1. Nb3Rh [P4/mmm], W substituting for Nb (next to 8 Nb), 1 in 24: r2SCAN+SOC (remark: doubtful: it includes the strain energy of another functional's geometry) ΔE_sub 0.3 eV
2. Hg2SeTe3Zn2 [P-4m2, tetragonal], vanadium atom occupying a Zn lattice site, 1 of 8 replaced: r2SCAN ΔE_sub 0.4 eV
3. Zr2Si2TeSe [P4mm], In substituting for Si, 1 in 8: r2SCAN ΔE_sub 1.3 eV
4. orthorhombic zinc germanium dinitride, B atom occupying a Ge lattice site, 1 of 8 replaced: PET-OMat-S (machine-learned potential) ΔE_sub 0.2 eV
5. Co4Ti3Zn [R-3m, rhombohedral], Mn atom occupying a Ti lattice site (14-fold site), 1 of 12 replaced: r2SCAN+rVV10 (remark: doubtful: it includes the strain energy of another functional's geometry) ΔE_sub 0.5 eV
6. Cu7In [Fm-3m, cubic], Li atom occupying a Cu lattice site (next to 10 Cu and 2 In), 1 of 28 replaced: PBEsol ΔE_sub -0.3 eV
7. C4Nb2TaV [P4/mmm, tetragonal], Hf atom occupying a Nb lattice site, 1 of 8 replaced: PBEsol (remark: doubtful) ΔE_sub -0.7 eV
8. RhS3Sb, Sn atom occupying a Rh lattice site in a sheet, 1 of 8 replaced: PET-OMat-S (machine-learned potential) ΔE_sub 0.4 eV
9. MgTi [P4/nmm], Mn substituting for Mg, 1 in 18: r2SCAN ΔE_sub 0.2 eV
10. CuSr [P63/mmc, hexagonal], Pd atom occupying a Cu lattice site (site 2 of 2), 1 of 16 replaced: r2SCAN ΔE_sub -1.1 eV
11. majindeite (Mg2Mo3O8), Ge atom occupying an O lattice site (next to 2 Mg and 2 Mo), 1 of 16 replaced: r2SCAN (remark: doubtful: the cell's symmetry or starting geometry may have kept it from a lower structure) ΔE_sub 6.3 eV
12. OSi10Sr10 [C2/m, monoclinic], Ca atom occupying a Sr lattice site (14-fold site), 1 of 20 replaced: PET-OMAD-S (machine-learned potential) ΔE_sub -0.5 eV
13. Ag2HgS2SnTe2 [Fmm2, orthorhombic], Pb atom occupying an Ag lattice site, 1 of 8 replaced: MACE-MPA-0+D3(BJ) (machine-learned potential) ΔE_sub 0.0 eV
14. Cu4Nb5Si4 [I4/m, tetragonal], Ag atom occupying a Cu lattice site, 1 of 12 replaced: r2SCAN+SOC ΔE_sub 1.1 eV
15. PbSSeSn [Cm, monoclinic], P atom occupying a Se lattice site (next to 2 Pb and 3 Sn), 1 of 6 replaced: HSE06 (remark: doubtful: it includes the strain energy of another functional's geometry) ΔE_sub 1.9 eV
16. CdCu2Se4Si [Pmn21, orthorhombic], O atom occupying a Se lattice site (site 2 of 3), 1 of 16 replaced: r2SCAN+D3(BJ) (remark: doubtful: it includes the strain energy of another functional's geometry) ΔE_sub -1.4 eV